The Ti_Hf-Zr_Hf associate in HfO2 (space group Pca2_1) (charge -2, spin 1, about C1 symmetry, nucleus: Hf with 7 O at 2.06 to 2.28 Å, 3.51 Å from the atom with the most spin) was studied in DD-PBE0 on HSE06 geometries (remark: hardly checked against measurements for such a metal; the electron may be partly the host's own; the isotropic part lacks core polarization), where its A_iso(¹⁷⁷Hf) equals 2.88 MHz and its axial part (A∥ − A_iso)/2 of the ¹⁷⁷Hf hyperfine tensor equals 0.13 MHz.
Within r²SCAN, an unsupported 0.68-nm-thick nanosheet with (111) faces, made of ScAl (space group Pm-3m) (conduction along [10-1] at 300 K, decomposed by atomic-sphere projection, 7 layers of atoms, each face ending in aluminum) is found to have a layer-resolved ballistic conductance fraction (layer 7 from the top, Al plane) of 5.3 %.
Within r²SCAN+rVV10, the reaction Si-H* + PCl3 → Si-PCl2* + HCl (ligand exchange on a hydrogen-ended surface) on Si(100)-(2×1), with one H on each dimer atom (1.18 nm² cell) (remark: its k-points omit Γ, so the gap may be too wide) is found to have an E_LUMO − E_vac of the slab after reaction, with any gaseous byproduct removed of -3.85 eV.
The Be_Ga-Ge_Ga associate in GaN (most stable configuration of each charge state) was studied in r²SCAN (remark: not checked against measurements), where its lowest eigenvalue of the elastic dipole tensor in charge state 0 (positive for lattice expansion) equals -10.5 eV, its middle principal value of the elastic dipole tensor Pij at q = 0 (positive = expands the crystal) equals -10.2 eV and its P1 in the 0 charge state (elastic dipole principal values ordered P1 ≥ P2 ≥ P3, positive for dilatation of the crystal) equals -9.3 eV.